formula, symmetry, method, net spin moment [μ_B/atom]
Tl4Ru2OCl10, I4/mmm, r2SCAN+rVV10, 0.00
La2MnPt3As4, P-4m2, r2SCAN, 0.00